[r2SCAN] monoclinic Al₄Au₂Sr₃ (C2/m): interband imaginary permittivity ε″ at 0.5 eV = 48, interband imaginary permittivity ε″ at 0.75 eV = 41, interband imaginary permittivity ε″ at 1 eV = 27, interband imaginary permittivity ε″ at 1.25 eV = 27, interband imaginary permittivity ε″ at 1.5 eV = 21, interband imaginary permittivity ε″ at 2 eV = 6.9